Calculated properties

Task: estimate the r2SCAN with HSE06 band edges result for a vanadium atom occupying a hafnium lattice site in Cu1 Hf2 La1 N4 (space group Cmcm) (μi fixed by the host's decomposition phases).
Answer: formation energy with Fermi level in mid gap 1.82 eV

Q: What does r2SCAN with HSE06 band edges give for a zinc interstitial (Zn_i) in trirutile zinc antimonate (at the chemical potential limit most favorable to the defect) (remark: further charges may be stable)?
A: The formation energy with Fermi level in mid gap is -0.59 eV.

Q: What does r2SCAN with HSE06 band edges give for a potassium interstitial (K_i) in K1 Na1 S1 (space group Pnma) (at the chemical potential limit most favorable to the defect)?
A: The formation energy with Fermi level in mid gap is 0.87 eV.

Task: estimate the r2SCAN with HSE06 band edges result for a silicon atom occupying a vanadium lattice site (Si_V) in beta-silver vanadium trioxide (space group Cm) (Wyckoff 2a, (x, y, z) = (0.87, 0, 0.3), μi fixed by the compound's decomposition products).
Answer: formation energy with Fermi level in mid gap 1.93 eV

Task: estimate the r2SCAN with HSE06 band edges result for a tungsten atom occupying a tantalum lattice site (W_Ta) in barium cadmium tantalate (space group P-3m1) (at the chemical potential limit most favorable to the defect) (remark: further charges may be stable).
Answer: formation energy with Fermi level in mid gap -0.36 eV

Task: estimate the r2SCAN with HSE06 band edges result for an oxygen atom occupying a fluorine lattice site (O_F) in As1 F1 Sr1 Zn1 (space group P4/nmm) (at the chemical potential limit most favorable to the defect).
Answer: formation energy with Fermi level in mid gap -0.13 eV

Task: estimate the r2SCAN with HSE06 band edges result for a lanthanum atom occupying a barium lattice site (La_Ba) in Ba1 Ga4 O7 (space group Pmn2_1) (at the chemical potential limit most favorable to the defect).
Answer: formation energy with Fermi level in mid gap -0.34 eV

Q: What does r2SCAN with HSE06 band edges give for a magnesium atom occupying an indium lattice site (Mg_In) in Ag2 Ga1 In1 O4 (space group P-3m1) (μi fixed by the host's decomposition phases)?
A: The formation energy with Fermi level in mid gap is 0.36 eV.

Q: What does r2SCAN with HSE06 band edges give for a carbon atom occupying a zinc lattice site (C_Zn) in B4 zinc monoxide (at the chemical potential limit most favorable to the defect) (remark: further charges may be stable)?
A: The formation energy with Fermi level in mid gap is 1.43 eV.

Task: estimate the r2SCAN with HSE06 band edges result for Si on Ti's site in TiO2(B) (space group C2/m) (site 4i at 0.19 0 0.78, in the growth that favours it most).
Answer: formation energy with Fermi level in mid gap 1.14 eV

Task: estimate the r2SCAN with HSE06 band edges result for an oxygen atom occupying a nitrogen lattice site (O_N) in ordered In0.25Ga0.75N (space group Cm) (Wyckoff 2a, (x, y, z) = (0.43, 0, 0.74), μi fixed by the compound's decomposition products) (remark: further charges may be stable).
Answer: formation energy with Fermi level in mid gap -0.29 eV

Task: estimate the r2SCAN with HSE06 band edges result for an interstitial hydrogen atom (H_i) in barium metatitanate (space group Amm2) (at the chemical potential limit most favorable to the defect) (remark: further charges may be stable; By its imaginary polar vibration the perfect crystal would distort at 0 K, and these numbers are for the undistorted form).
Answer: formation energy with Fermi level in mid gap 0.38 eV